We ran harmonic transition-state theory on RPBE//rev-vdW-DF2 on HCOOH* → HCOO* + H* on ethylbenzene-precovered Ru(10-15) (1.8 molecules/nm²) (1.69 nm² cell, PhEt: ethylbenzene) (remark: any barrier to entering the layer is left out) and found that its decadic logarithm of the reactive sticking coefficient at 300 °C in the absence of blocking by the layer is -4.5.

We ran harmonic transition-state theory on rev-vdW-DF2 on the reaction Mo((CH3)3CN)2Cl2* → Mo((CH3)3CN)2Cl* + Cl* on Mo(110) precovered with 2.3 (CH3)3CN per nm² (1.75 nm² cell) (remark: this method missed its lab check on clean surfaces' barriers; the saddle has no imaginary mode on a rigid slab; may be too fast, as any rise to the separated fragments isn't counted) and found that its decadic logarithm of the reactive sticking coefficient at 300 °C in the absence of blocking by the layer is 0.0.